First-principles data

## o-HfO2 [Pca2_1, #29], Y_Hf-Y_Hf complex, charge -1, spin 1/2, about C1 symmetry, nucleus: O with 3 Hf at 2.05 to 2.28 Å, 2.37 Å from the atom with the most spin
PBEsol on HSE06 geometries results
remark: this charge is never the stable one; the electron may be partly the host's own
isotropic ¹⁷O hyperfine coupling a: -21.6 MHz
axial ¹⁷O hyperfine coupling b (A∥ = a + 2b): -40.9 MHz
quadrupole coupling eQVzz/h of ¹⁷O: -3.79 MHz
net spin on the atom (in its Voronoi cell): 0.264 electrons

## α-quartz O2Si [P3_221, #154], S_O-F_i complex, charge 0, spin 1/2, about C1 symmetry, nucleus: O with 2 Si at 1.60 to 1.61 Å, 2.65 Å from the atom with the most spin
HSE06 results
isotropic ¹⁷O hyperfine coupling a: -49.0 MHz
axial ¹⁷O hyperfine coupling b (A∥ = a + 2b): -9.26 MHz
quadrupole coupling eQVzz/h of ¹⁷O: -5.54 MHz
field-gradient asymmetry η: 0.16
net spin on the atom (in its Voronoi cell): 0.063 electrons
net s spin on the atom (in its PAW sphere): 0.006 electrons

## α-Al2O3, Ge_Al-Zr_Al complex, charge -1, spin 1/2, about C3 symmetry, nucleus: O with 3 Al at 1.82 to 1.92 Å and 1 Ge at 2.00 Å, 2.0 Å from the atom with the most spin, mean of 3 alike
DD-PBE0 on HSE06 geometries results
isotropic ¹⁷O hyperfine coupling a: -53.7 MHz
axial ¹⁷O hyperfine coupling b (A∥ = a + 2b): -11.2 MHz
quadrupole coupling eQVzz/h of ¹⁷O: -1.95 MHz
net spin on the atom (in its Voronoi cell): 0.068 electrons

## ordered Hf0.5Zr0.5O2 [Pc, #7], Ta_Hf-H_i complex, polar orthorhombic phase, Hf and Zr in alternate (001) planes, charge +1, spin 1/2, about C1 symmetry, nucleus: O with 1 Ta at 2.08 Å, 2 Zr at 2.13 to 2.26 Å and 1 Hf at 2.30 Å, 2.08 Å from the atom with the most spin
HSE06 results
remark: this charge is never the stable one
isotropic ¹⁷O hyperfine coupling a: 2.35 MHz
axial ¹⁷O hyperfine coupling b (A∥ = a + 2b): -2.49 MHz
quadrupole coupling eQVzz/h of ¹⁷O: -1.55 MHz
field-gradient asymmetry η: 0.69
net spin on the atom (in its Voronoi cell): 0.022 electrons

## monoclinic O2Zr [P2_1/c, #14], Si_Zr-V_O complex, charge +1, spin 1/2, on the O site with 3 Zr at a mean 2.09 Å, about C1 symmetry, nucleus: O with 1 Si at 1.70 Å and 3 Zr at 2.22 to 2.64 Å, 3.85 Å from the atom with the most spin
PBEsol on HSE06 geometries results
remark: this charge is never the stable one
isotropic ¹⁷O hyperfine coupling a: -9.95 MHz
axial ¹⁷O hyperfine coupling b (A∥ = a + 2b): -3.01 MHz
quadrupole coupling eQVzz/h of ¹⁷O: -3.45 MHz
net spin on the atom (in its Voronoi cell): 0.057 electrons

## OZn, Pd_Zn defect, charge -1, spin 1/2, about Cs symmetry, nucleus: O with 3 Zn at 1.93 Å and 1 Pd at 2.31 Å, 2.31 Å from the atom with the most spin
DD-PBE0 on HSE06 geometries results
isotropic ¹⁷O hyperfine coupling a: -49.7 MHz
axial ¹⁷O hyperfine coupling b (A∥ = a + 2b): -11.5 MHz
quadrupole coupling eQVzz/h of ¹⁷O: 1.47 MHz
net spin on the atom (in its Voronoi cell): 0.067 electrons

## monoclinic Ga2O3, Al_Ga-Li_Ga complex, charge +1, spin 3/2, on the Ga site with 4 O at a mean 1.84 Å and the Ga site with 6 O at a mean 2.00 Å, about C1 symmetry, nucleus: O with 3 Ga at 1.85 to 2.01 Å, 4.93 Å from the atom with the most spin
DD-PBE0 on HSE06 geometries results
remark: the ground state is unsure
isotropic ¹⁷O hyperfine coupling a: -12.1 MHz
axial ¹⁷O hyperfine coupling b (A∥ = a + 2b): -7.95 MHz
quadrupole coupling eQVzz/h of ¹⁷O: 3.35 MHz
net spin on the atom (in its Voronoi cell): 0.134 electrons

## MgO, S_O defect, charge +3, spin 1/2, about C1 symmetry, nucleus: O with 6 Mg at 2.10 to 2.17 Å, 2.84 Å from the atom with the most spin
r2SCAN on HSE06 geometries results
remark: this charge is never the stable one; in a test radical the isotropic part was over 25% off the all-electron value
isotropic ¹⁷O hyperfine coupling a: -16.1 MHz
axial ¹⁷O hyperfine coupling b (A∥ = a + 2b): -15.7 MHz

## hafnon (HfO4Si), N_O-P_Si complex, charge -1, spin 1/2, about C1 symmetry, nucleus: O with 1 P at 1.55 Å and 2 Hf at 2.24 Å, 2.24 Å from the atom with the most spin
DD-PBE0 on HSE06 geometries results
remark: this charge is never the stable one
isotropic ¹⁷O hyperfine coupling a: 7.70 MHz
axial ¹⁷O hyperfine coupling b (A∥ = a + 2b): -1.17 MHz
quadrupole coupling eQVzz/h of ¹⁷O: -5.30 MHz
net spin on the atom (in its Voronoi cell): 0.045 electrons